Calculated properties

* non-crystalline Na2Si2O5, reaction Si-O + HF → Si-F + H-O of one molecule with one Si-O bond, a single typical 1.61 Å bond between the attacked Si (bound to 4 O) and the leaving O (bound to 2 Si, bond angle 162°): PBE0-D3(BJ) on r2SCAN+rVV10 geometries (remark: not checked against measurements; a learned potential made the glass; other bonds change too; the search is unsure in glasses with a metal) initial-state energy (molecule next to the bond) referenced to the free gas and the bare glass -0.04 eV
* non-crystalline HfSiO4, reaction Si-O + H2S → Si-SH + H-O of one molecule with one Si-O bond, one reaction site chosen for a low transition state: 1.63 Å bond, attacked Si 4-fold coordinated by O, leaving O linked to 1 Si and 1 Hf at 121° from the bond: PBE0-D3(BJ) on r2SCAN+rVV10 geometries (remark: not checked against measurements; a learned potential made the glass; other bonds change too; the search is unsure in glasses with a metal) initial-state energy (molecule next to the bond) referenced to the free gas and the bare glass -0.64 eV
* non-crystalline SnO2, reaction Sn-O + H2O → Sn-OH + H-O of one molecule with one Sn-O bond, one representative bond, d(Sn–O) = 2.22 Å, forming ∠Sn–O–Sn = 113° and 139°, attacked Sn bound to 7 O, leaving O to 3 Sn: r2SCAN+rVV10 (remark: not checked against measurements; a learned potential made the glass; other bonds change too; the search is unsure in glasses with a metal) initial-state energy (molecule next to the bond) referenced to the free gas and the bare glass 0.58 eV
* non-crystalline GeS2, reaction S-S + CH3OH → S-OCH3 + H-S of one molecule with one S-S bond, at one 2.06 Å bond picked as typical, with the attacked S bonded to 1 S and 1 Ge, and the leaving S to 2 S at an angle of 107° to the bond: rev-vdW-DF2 on r2SCAN+rVV10 geometries (remark: not checked against measurements; a learned potential made the glass) initial-state energy (molecule next to the bond) referenced to the free gas and the bare glass -0.48 eV
* non-crystalline Nb2O5, reaction Nb-O + NH3 → Nb-NH2 + H-O of one molecule with one Nb-O bond, one scissile bond of 3.39 Å selected for a low-lying transition state, with 5 O around the target Nb and 2 Nb around the leaving O, whose other bonds are at 113° and 134° to it: r2SCAN on r2SCAN+rVV10 geometries (remark: not checked against measurements; a learned potential made the glass; other bonds change too; the search is unsure in glasses with a metal; counted from a lower form of the glass) initial-state energy (molecule next to the bond) referenced to the free gas and the bare glass -0.78 eV
* non-crystalline Si4O5N2, reaction Si-N + HCl → Si-Cl + H-N of one molecule with one Si-N bond, one representative 1.73 Å bond, attacked Si coordinated by 2 O and 2 N, leaving N by 3 Si at 123° and 125° to that bond: rev-vdW-DF2 on r2SCAN+rVV10 geometries (remark: not checked against measurements; a learned potential made the glass) initial-state energy (molecule next to the bond) referenced to the free gas and the bare glass 0.49 eV
* non-crystalline SiBCN with 8 atom % H (represented by Si28B24N54C8H10), reaction B-N + CH3OH → B-OCH3 + H-N of one molecule with one B-N bond, for one 1.51 Å bond taken as typical, between an attacked B with 2 N and 1 C nearest neighbours and a leaving N with 1 B and 2 Si at 124° and 140° to the bond: r2SCAN+rVV10 (remark: not checked against measurements; the glass is a bond-switching model; this glass's gap and easiest reactions may be those of defects) initial-state energy (molecule next to the bond) referenced to the free gas and the bare glass -0.68 eV
* amorphous GeSe, reaction Ge-Se + HF → Ge-F + H-Se of one molecule with one Ge-Se bond, at one 2.37 Å bond picked as typical, with the attacked Ge bonded to 2 Se and 2 Ge, and the leaving Se to 2 Ge at an angle of 107° to the bond: PBE0-D3(BJ) on r2SCAN+rVV10 geometries (remark: not checked against measurements; a learned potential made the glass; other bonds change too) initial-state energy (molecule next to the bond) referenced to the free gas and the bare glass 0.27 eV
* amorphous sp²-bonded BN, reaction B-N + H2S → B-SH + H-N of one molecule with one B-N bond, at one 1.41 Å bond picked for a low transition state, with the attacked B bonded to 3 N, and the leaving N to 3 B at angles of 112° and 123° to the bond: rev-vdW-DF2 on r2SCAN+rVV10 geometries (remark: not checked against measurements; the glass is a bond-switching model) initial-state energy (molecule next to the bond) referenced to the free gas and the bare glass -0.49 eV
* silicon-rich hydrogenated amorphous silicon nitride (SiN:H) with 13% H (modelled as Si52N56H16), reaction Si-H + HBr → Si-Br + H2 of one molecule with one Si-H bond, at one 1.48 Å bond picked for a low transition state, with the attacked Si bonded to 1 H and 3 N, and the leaving H to 1 Si: r2SCAN+rVV10 (remark: not checked against measurements; the glass is a bond-switching model) initial-state energy (molecule next to the bond) referenced to the free gas and the bare glass -0.42 eV
* amorphous SiC:H with a hydrogen content of 42 at.% (simulation cell Si40C44H60), reaction Si-H + H2S → Si-SH + H2 of one molecule with one Si-H bond, one 1.48 Å bond chosen as representative, whose attacked Si has 1 H, 1 C and 2 Si neighbours and whose leaving H has 1 Si: rev-vdW-DF2 on r2SCAN+rVV10 geometries (remark: not checked against measurements; the glass is a bond-switching model) initial-state energy (molecule next to the bond) referenced to the free gas and the bare glass 0.11 eV
* porous organosilicate glass (SiCOH) with a CH3:Si ratio of 2:3 (Si27C18O45H54 model), reaction Si-CH3 + HBr → Si-Br + CH4 of one molecule with one Si-CH3 bond, single typical site: bond length 1.84 Å, Si under attack with 3 O and 1 C neighbors, departing C with 3 H and 1 Si neighbors and angles to the bond of 110°, 110° and 112°: r2SCAN on r2SCAN+rVV10 geometries (remark: not checked against measurements; the glass is a bond-switching model) initial-state energy (molecule next to the bond) referenced to the free gas and the bare glass -0.16 eV
* amorphous silicon oxycarbide with 9% C and no H (modelled as Si42C10O64), reaction Si-C + HCl → Si-Cl + H-C of one molecule with one Si-C bond, at one 1.89 Å bond picked as typical, with the attacked Si bonded to 3 O and 1 C, and the leaving C to 4 Si at angles of 107°, 114° and 117° to the bond: PBE0-D3(BJ) on r2SCAN+rVV10 geometries (remark: not checked against measurements; the glass is a bond-switching model) initial-state energy (molecule next to the bond) referenced to the free gas and the bare glass 0.94 eV
* amorphous InGaZnO4, reaction Zn-O + H2 → Zn-H + H-O of one molecule with one Zn-O bond, at one 2.06 Å bond picked as typical, with the attacked Zn bonded to 5 O, and the leaving O to 2 Zn and 2 In at angles of 84°, 115° and 138° to the bond: PBE0-D3(BJ) on r2SCAN+rVV10 geometries (remark: not checked against measurements; a learned potential made the glass; the search is unsure in glasses with a metal) initial-state energy (molecule next to the bond) referenced to the free gas and the bare glass 0.50 eV
* non-crystalline Zn2SiO4, reaction Zn-O + H2 → Zn-H + H-O of one molecule with one Zn-O bond, single representative site, r(Zn–O) = 1.94 Å, 4 O on the attacked Zn, 1 Si + 2 Zn on the leaving O, angles to the bond 101°/134°: r2SCAN+rVV10 (remark: not checked against measurements; a learned potential made the glass; the search is unsure in glasses with a metal) initial-state energy (molecule next to the bond) referenced to the free gas and the bare glass 0.40 eV
* amorphous As2Se3, reaction As-Se + HF → As-F + H-Se of one molecule with one As-Se bond, at one 2.43 Å bond picked for a low product, with the attacked As bonded to 3 Se, and the leaving Se to 2 As at an angle of 88° to the bond: PBE0-D3(BJ) on r2SCAN+rVV10 geometries (remark: not checked against measurements; a learned potential made the glass) initial-state energy (molecule next to the bond) referenced to the free gas and the bare glass -0.36 eV
* non-crystalline Hf2Si2O5N2, reaction Hf-O + H2 → Hf-H + H-O of one molecule with one Hf-O bond, one scissile bond of 2.21 Å selected for a low-lying transition state, with 6 O around the target Hf and 3 Hf around the leaving O, whose other bonds are at 99° and 137° to it: r2SCAN on r2SCAN+rVV10 geometries (remark: not checked against measurements; a learned potential made the glass; the search is unsure in glasses with a metal) initial-state energy (molecule next to the bond) referenced to the free gas and the bare glass -0.11 eV
* x = 1.5 composition of a-SiOₓ modeled by Si44O66, reaction Si-Si + HCl → Si-Cl + H-Si of one molecule with one Si-Si bond, at one 2.38 Å bond selected for low transition-state energy, attacked Si coordinated by 3 O and 1 Si, leaving Si by 2 O and 2 Si, its other bonds at 108°, 108° and 115° to the breaking bond: r2SCAN on r2SCAN+rVV10 geometries (remark: not checked against measurements; the glass is a bond-switching model) initial-state energy (molecule next to the bond) referenced to the free gas and the bare glass -0.14 eV
* non-crystalline Y2O3, reaction Y-O + NH3 → Y-NH2 + H-O of one molecule with one Y-O bond, at one representative 2.21 Å Y–O bond, attacked Y coordinated by 6 O, leaving O by 4 Y at 94°, 106° and 132° to that bond: rev-vdW-DF2 on r2SCAN+rVV10 geometries (remark: not checked against measurements; a learned potential made the glass; other bonds change too; the search is unsure in glasses with a metal; includes a lasting rearrangement of the glass) initial-state energy (molecule next to the bond) referenced to the free gas and the bare glass 0.97 eV
* hydrogenated a-SiCN containing 21 atom % H (Si46N32C26H28 supercell), reaction Si-H + HCl → Si-Cl + H2 of one molecule with one Si-H bond, at one 1.49 Å bond picked for a low transition state and for a low product, with the attacked Si bonded to 1 H, 2 N and 1 C, and the leaving H to 1 Si: r2SCAN on r2SCAN+rVV10 geometries (remark: not checked against measurements; the glass is a bond-switching model; this glass's gap and easiest reactions may be those of defects) initial-state energy (molecule next to the bond) referenced to the free gas and the bare glass 0.05 eV
* non-crystalline CaMgSi2O6, reaction Mg-O + NH3 → Mg-NH2 + H-O of one molecule with one Mg-O bond, at one 2.01 Å bond picked for a low transition state, with the attacked Mg bonded to 4 O, and the leaving O to 1 Si, 2 Mg and 1 Ca at angles of 87°, 113° and 126° to the bond: r2SCAN on r2SCAN+rVV10 geometries (remark: not checked against measurements; a learned potential made the glass; other bonds change too; the search is unsure in glasses with a metal) initial-state energy (molecule next to the bond) referenced to the free gas and the bare glass -0.23 eV
* non-crystalline La2Si2O7, reaction Si-O + HF → Si-F + H-O of one molecule with one Si-O bond, local environment of one typical 1.61 Å bond: 4 O around the attacked Si, 1 Si and 3 La around the departing O, with angles of 94°, 96° and 145° to the bond at the latter: r2SCAN+rVV10 (remark: not checked against measurements; a learned potential made the glass; other bonds change too; the search is unsure in glasses with a metal) initial-state energy (molecule next to the bond) referenced to the free gas and the bare glass -0.64 eV
* amorphous SiO2 with one OH group to six Si (modelled as Si36O75H6), reaction Si-OH + CH3OH → Si-OCH3 + H2O of one molecule with one Si-OH bond, at one 1.61 Å bond picked as typical, with the attacked Si bonded to 4 O, and the leaving O to 1 H and 1 Si at an angle of 122° to the bond: r2SCAN on r2SCAN+rVV10 geometries (remark: not checked against measurements; the glass is a bond-switching model) initial-state energy (molecule next to the bond) referenced to the free gas and the bare glass 0.20 eV
* compacted SiO2 glass, reaction Si-O + NH3 → Si-NH2 + H-O of one molecule with one Si-O bond, a single typical 1.61 Å bond between the attacked Si (bound to 4 O) and the leaving O (bound to 2 Si, bond angle 148°): r2SCAN on r2SCAN+rVV10 geometries (remark: not checked against measurements; the glass is a bond-switching model) initial-state energy (molecule next to the bond) referenced to the free gas and the bare glass 0.09 eV